{"formula": "orthorhombic Sr2Si5N8", "sg": "Pnma", "xc": "r²SCAN+rVV10", "shear modulus [GPa]": 103, "Young's modulus [GPa]": 256}